Computed values

Q: What does r2SCAN give for Mn4PdPt3 (I4/mmm)?
A: The energy released on F2 uptake is 7.72 eV per molecule and the first-step gravimetric F2 capacity is 2.1 %.

Task: estimate the r2SCAN result for orthorhombic Mn2 Pd1 Pt1 (Cmmm).
Answer: energy released on F2 uptake 7.75 eV per molecule and first-step gravimetric F2 capacity 4.6 %